{"formula": "Ru(0001) with 1 ML of H in fcc sites", "case": "surface Ru atom (bonded to 3 H and 9 Ru, and to N of the adsorbate; 0.2 Å above the adsorbate-free surface's top heavy atom) beside intact adsorbed (3-aminopropyl)triethoxysilane, adsorbate coverage of 0.63 per nm²", "xc": "r2SCAN+rVV10", "remark": "at best metastable, as a reacted form is lower", "shortest Ru–H bond length [Å]": 1.89, "longest Ru–H bond length [Å]": 1.96, "shortest Ru–Ru bond length [Å]": 2.71, "maximum Ru–Ru bond length [Å]": 2.73, "bond length between surface Ru and adsorbate N [Å]": 2.33}
{"formula": "Si-O bond breaking by HF(aq) in SiGe modeled as a SiH₂(GeH₃)-OH cluster", "case": "plus 3 explicit H2O, etchant conc. 1 M, proceeding associatively", "xc": "ωB97M-V/C-PCM//B3LYP-D4", "remark": "this method missed its lab check", "Gibbs free energy barrier at 25 °C (largest rise from the reactants or any preceding minimum) [kJ mol⁻¹]": 67.3, "log10 k (Eyring, per bond, k in s⁻¹, 25 °C, 1 M etchant)": 1.0}
{"formula": "hafnon (hafnium silicate)", "case": "complex formed by a Si-on-Hf antisite defect and a Si-on-Hf antisite defect (SiHf–SiHf), ground-state configuration in each charge state", "xc": "DD-r2SCAN", "remark": "not checked against measurements", "defect relaxation volume for q = 0 [Å^3]": -11.3, "formation energy sensitivity to equibiaxial tensile strain in the (001) plane for the defect with charge 0, ∂E_form/∂ε [meV/%]": 131, "dE_f/dε for uniaxial stress ∥ [100] (ε > 0 in tension, q = 0, min. over orientations) [meV/%]": -124, "strain derivative of the defect formation energy for uniaxial stress along [100] (tensile strain positive), charge state 0, maximum over defect orientations [meV/%]": 248}
{"formula": "zircon (ZrSiO₄)", "case": "complex formed by the O vacancy and Y on the Zr site (VO–YZr), charge 0, spin 1/2, about Cs symmetry, nucleus: O with 1 Si at 1.63 Å and 2 Zr at 2.13 to 2.32 Å, 3.31 Å from the atom with the most spin, mean of 2 alike", "xc": "DD-PBE0 on HSE06 geometries", "remark": "this charge is never the stable one", "¹⁷O A_iso [MHz]": -3.41, "electron–nuclear dipolar coupling constant T for ¹⁷O (A∥ = A_iso + 2T) [MHz]": -1.60, "spin-up minus spin-down electron count in the atom's Voronoi cell [electrons]": 0.019}
{"formula": "hexagonal niobium diboride", "sg": "P6/mmm", "case": "oxygen trapped by the niobium vacancy, Nb vacancy creation plus O insertion beside 2 B, chemical potentials set by O₂ gas and pure niobium", "xc": "PBEsol on rescaled r2SCAN geometries", "remark": "not checked against measurements; the real crystal is probably full of vacancies, unlike this ideal one", "energy of solution ΔE_sol (ZPE not included) [eV]": 2.19, "dissolution energy with r2SCAN zero-point correction [eV]": 2.26}
{"formula": "Au (isolated adatom) on HfO₂ (monoclinic, bare (1̄11) face)", "xc": "transition-state theory on r2SCAN+rVV10", "remark": "this method missed its lab check on barriers", "k_hop,2 per path, second-easiest direction (T = 25 °C) [s⁻¹]": 2300, "k_hop,2 per path, second-easiest direction (T = 100 °C) [s⁻¹]": 160000, "k_hop,2 per path, second-easiest direction (T = 250 °C) [s⁻¹]": 1.9e+07, "k_hop,2 per path, second-easiest direction (T = 400 °C) [s⁻¹]": 2.8e+08}
{"formula": "a-In-Ga-O (cation ratio In:Ga = 1:2)", "case": "O atom (bonded to 3 Ga at 1.78 to 1.94 Å), pristine structure from quench run 3", "xc": "LAK on r2SCAN geometries", "remark": "such values missed their lab check; a learned potential made the glass", "C_Q(¹⁷O) [MHz]": 4.78}
{"formula": "SiO₂(101) (α-cristobalite, OSiMe3: 2.4 nm⁻², OH: 2.4 nm⁻²)", "case": "Si atom (in a molecule with no bond to the surface; bonded to 3 O and C) of intact adsorbed Si(nPr)(OMe)3, adsorbate coverage of 0.61 per nm²", "xc": "r2SCAN ΔSCF on r2SCAN+rVV10 geometries", "remark": "its lab check passed, but had no case like this; one of several forms of this termination", "Si 2p3/2 BE (vs. E_vac of the adsorbate-free surface, one-point calibration to experiment) [eV]": 106.84, "ΔBE(Si 2p3/2) vs. the substrate peak [eV]": -1.00, "Si 2p3/2 BE shift from the substrate line (initial-state part only) [eV]": -0.88, "final-state term of ΔE_B(Si 2p3/2) relative to the substrate peak [eV]": -0.12}
{"formula": "polar orthorhombic (Pca21) ZrO2 with In on 6.25% of the cation sites and compensating vacancies on 1.56% of the O sites", "case": "(001) film at +2% biaxial strain, one quasi-random Zr30In2O63 cell, uniform polarization reversal with oxygen crossing the cation planes, through Pbcm", "xc": "r2SCAN+rVV10", "remark": "this method missed its lab check; real films switch at far lower fields", "intrinsic switching field from the maximum slope of the energy path, forward [MV/cm]": 15.9, "backward intrinsic coercive field (maximum-slope estimate from the switching path) [MV/cm]": 13.8}
{"formula": "gas-phase oxidative addition Ru(CH3)Cp(CO) + H2O → RuH(CH3)Cp(OH)(CO)", "xc": "PBE0-D3(BJ)//ωB97X-D3(BJ)", "remark": "the same calculation in ωB97M-V missed its lab check on activation energies", "enthalpy barrier at 298 K with respect to the free reactants on the singlet potential energy surface [kJ mol⁻¹]": 35.7}
{"formula": "Al diffusion along the Σ19 (116)[1-10] symmetric tilt grain boundary in bcc Mo", "xc": "PBEsol", "remark": "the same calculation in r2SCAN missed its lab check; may depend on the cell's width; a lower path may exist", "energy barrier for migration along [331̄] of the pair formed by Al on a Mo site and a Mo vacancy [eV]": 2.55}
{"formula": "short-circuited TiN(111)/Al₀.₆₇Sc₀.₃₃N(0001)/TiN(111) capacitor with a wurtzite film and Ti-terminated electrodes", "case": "thickness 8 cation planes, minority-cation zigzag chains, B1 TiN at the film's in-plane lattice, abrupt single-domain model, top electrode's interfacial metal atoms all swapped for Mo, P pointing down, away from the top interface", "xc": "RPBE on r2SCAN+rVV10 geometries", "remark": "not checked against measurements; the electrode is strained by up to 5.6%; an electrode reconstructed", "out-of-plane E-field in the film (negative if depolarizing) [MV/cm]": 4.5}